According to DFT-PBEsol, HfIn3Rh8 in P3m1 has a wavenumber of the lowest-lying optical phonon at the Brillouin zone centre (negative if imaginary) of -91.88 1/cm.

According to rSCAN, CdClCs2I3 in Immm has an electron band mass of 0.46 m_e.

According to DFT-r2SCAN, In2GaAl2Sb5 in I-4m2 has a transverse acoustic velocity vT in polycrystalline form of 2.340 km s⁻¹ and a Debye temperature from elastic constants of 245.1 K.

According to DFT (LDA), Fe2Ni3Pd2 in C2/m (+1.6% isotropic strain within the (001) plane) has a near-Fermi-level density of states (DOS, window half-width ≈ 0.2 eV) of 1.037 states/eV per atom, a degree of spin polarisation around EF of -66.85 % and a largest local magnetic moment (spin contribution) of 2.756 Bohr magnetons.